When Ba2Sr2SeSTe2 (Pmm2) (1 + 1 superlattice) is calculated with r²SCAN0, the calculated band gap is 3.34 eV.
We ran PBEsol+U+SOC on Gd₂Ir₃Rh₃C₂ (R3̄m, No. 166) (1:1 superlattice) and found that its magnetic moment is 1.39 μB per atom.
We ran PBEsol on Mg₂PdAl (P6₃/mmc, No. 194) and found that its density of states within about 0.4 eV of the Fermi level is 0.317 states/eV per atom.
When V2Cr2GaSnC2 (P3m1) (1 + 1 superlattice) is calculated with PBEsol, the density is 7.252 g/cm³, the mean distance to the nearest neighbour is 2.168 Å, the lattice constant a is 2.964 Å, the lattice constant c is 12.59 Å, the mean distance from Ga to its 12 nearest neighbours is 2.806 Å and the mean distance from Sn to its 12 nearest neighbours is 2.889 Å.
When ordered LuSb₀.₅As₀.₅ (R3̄m, No. 166) is calculated with AM05 (remark: doubtful: it includes the strain energy of another functional's geometry), the formation energy is -1.19 eV per atom.
We ran r²SCAN on Ba₄SeSTe₂ (Pmm2, No. 25) and found that its volume is 39.4 Å³ per atom.
We ran r²SCAN on ScTlCu₂O₄ (P3̄m1, No. 164) (1:1 superlattice) and found that its density is 6.542 g/cm³, its mean distance to the nearest neighbour is 1.918 Å, its lattice constant a is 3.332 Å, its lattice constant c is 11.63 Å, its mean distance from Sc to its 6 nearest neighbours is 2.157 Å and its mean distance from Tl to its 6 nearest neighbours is 2.265 Å.
We ran PBEsol on FePdNi4 (P-3m1) (2 + 2 superlattice) (remark: doubtful) and found that its formation energy is 0.05 eV per atom.
When Ti₂Tc₂NiPdAl₂ (P4̄m2, No. 115) (1:1 superlattice) is calculated with PBEsol, the formation energy is -0.60 eV per atom.
When Pt₃Cu₂ (R3̄m, No. 166) is calculated with PBEsol, the volume is 13.8 Å³ per atom.
When Zn₂Cd₂SSeTe₂ (P4̄, No. 81) (2:2 superlattice) is calculated with PBEsol, the hole mass (harmonic mean over directions) is 0.224 m_e.
When Ti₂TaVN₂ (P4mm, No. 99) is calculated with PBEsol, the density of states within about 0.4 eV of the Fermi level is 0.542 states/eV per atom.